Simulation summary

An O atom (bonded to 2 In and 1 Zn; to 3 In and 1 Zn without the defect; 3.01 Å from the defect) at an O vacancy (charge 0; the missing O was bonded to 3 In; nearest metals In at 1.3 Å, In at 1.7 Å, In at 3.4 Å, Zn at 3.5 Å and In at 3.5 Å) in amorphous indium-zinc oxide (2:1 In:Zn) was studied in HSE06 on r2SCAN geometries (remark: such values missed their lab check; a learned potential made the glass; the structure isn't a minimum in HSE06; it may ionize in a larger cell; includes a lasting rearrangement of the glass), where its ¹⁷O C_Q equals 2.70 MHz.
Within rev-vdW-DF2//r2SCAN+rVV10, the removal of one surface atom as TaH(g) on TaN(100) slab (cubic polymorph), initially bare, with H surface coverage of 5.2 atoms per square nanometre (periodic surface cell, 0.77 nm² in area) (remark: not checked against measurements; an upper bound; r2SCAN+rVV10's magnetism here may be an artefact; the slab may be too thin; the starting surface has a lower form) is found to have an energy cost of removal at the easiest site found, with any ligands abstracted from the surface of 9.12 eV.
Al substituting for Ga near the pseudomorphic Al0.25Ga0.75N/GaN(0001) interface (4.2 Å into the GaN from interface 2, the N face, (000-1), of GaN against Al0.25Ga0.75N, at a site bonded to 4 N, Fermi level at the VBM of GaN, against fcc Al and α-Ga) was studied in DFT-HSE06 (remark: one site in one model; a hybrid's energy for a metal is a doubtful reference; not checked against measurements), where its ΔH_f (q = 0) equals -1.86 eV.
Within HSE06-D3(BJ)//r2SCAN+rVV10, the reaction O-H* + O-SiH3* → (O)2SiH2* + H2 (later ligand exchange; following O-H* + SiH3(NiPr2) → O-SiH3* + HNiPr2; the grafted Si is bonded to one O of the surface) on hydroxylated α-Al2O3(0001) surface (15.3 bridging OH nm⁻²) (slab model with a 1.37 nm² lateral cell) (remark: not checked against measurements) is found to have a reaction energy to the separated products at the best site found of -0.28 eV.